First-principles data

Q: What does TASK give for CrCo₄Ga₃ [P4/mmm] (at 8 GPa)?
A: The total magnetic moment per atom is 0.52 μB/atom.
When CoCr0.25Ga0.75 (alloy) at ambient pressure is measured, the saturation moment per atom is 0.35 μB (0 K, quenched, bulk magnetic measurements).

Q: What does DFT (PBEsol) give for InBiS2 [C2/c]?
A: The density of electronic states g(E) within roughly 0.2 eV on either side of the Fermi level is 0.155 states/eV per atom.

Task: estimate the r2SCAN+SOC result for Zr5WZn2 [I4/mmm].
Answer: volume per atom 19.5 Å^3/atom

Q: What does r2SCAN+rVV10 give for CoNi₅Si₃ [Amm2]?
A: The formation energy is -0.48 eV/atom.

Q: What does Stillinger-Weber (force field) give for ordered ZnS₀.₅Se₀.₅ [P3m1]?
A: The modulus of rigidity (Hill average) is 34.32 GPa, the Hill Young's modulus E_H is 90.56 GPa, the C11 is 122.3 GPa, the C12 is 61.28 GPa, the C13 is 59.56 GPa and the C33 is 150.2 GPa.

Task: estimate the DFT (r2SCAN) result for W2Ta3Ni [P4/mmm].
Answer: density of electronic states g(E) within roughly 0.2 eV on either side of the Fermi level 0.882 states/eV per atom

Task: estimate the PET-MAD-S 1.6 (machine-learned potential) result for ordered ZnSe₀.₂Te₀.₈ [I4̄].
Answer: lowest optical phonon frequency at Γ (imaginary shown as negative) 68.94 cm-1

Task: estimate the DFT (r2SCAN) result for In₂Al₆AsPSb₆ [Cm] (-4.5% biaxial strain in the (001) plane).
Answer: calculated electronic band gap 0.15 eV

Q: What does DFT (r2SCAN) give for ordered Sn₂.₅Si₀.₅C₂ [R3m] (remark: doubtful: the k-mesh, or the interpolation on it, may be too coarse)?
A: The density of electronic states g(E) within roughly 0.2 eV on either side of the Fermi level is 0.345 states/eV per atom.

Q: What does DFT (PBEsol) give for AgCo₄ [I4/m] (+1.5% biaxial strain in the (001) plane)?
A: The density of electronic states g(E) within roughly 0.2 eV on either side of the Fermi level is 0.985 states/eV per atom, the spin polarization around the Fermi energy is -68.75 %, the maximum local spin moment is 1.651 μB, the magneto-crystalline anisotropy energy per atom (positive values indicate an easy axis) is 0.031 meV/atom, the magnetocrystalline anisotropy energy per unit volume (positive values favor an easy axis) is 0.425 MJ/m³ and the orbital moment m_orb of the most strongly magnetic element is 0.083 μB.

Task: estimate the rVV10 result for C4H2N4S4 [C2/c] (at 6 GPa) (remark: doubtful).
Answer: direction-averaged hole mass m_h (harmonic mean) 2.609 mₑ

Task: estimate the DFT (r2SCAN) result for Co₄Ni₅Pt [Amm2] (+1.8% shear strain between [100] and [001]).
Answer: total magnetic moment per atom 1.15 μB/atom

Task: estimate the DFT-LDA result for PdPt₂Ni₄ [C2/m] (remark: doubtful: it includes the strain energy of another functional's geometry).
Answer: formation energy 0.02 eV/atom

Q: What does hybrid DFT (HSE06) give for CaBi₂TiO₆ [R3] (at 8 GPa)?
A: The calculated minimum vertical band gap is 4.119 eV and the median energy of optical excitations is 7.710 eV.

Q: What does hybrid DFT (HSE06) give for Pt3Ni4Cu [I4/mmm] (at 15 GPa)?
A: The density of electronic states g(E) within roughly 0.2 eV on either side of the Fermi level is 0.397 states/eV per atom, the spin polarization around the Fermi energy is -36.46 % and the maximum local spin moment is 0.958 μB.

Task: estimate the DFT-LDA result for Co₄AgAl₅ [P4/mmm] (remark: doubtful).
Answer: density of electronic states g(E) within roughly 0.2 eV on either side of the Fermi level 0.506 states/eV per atom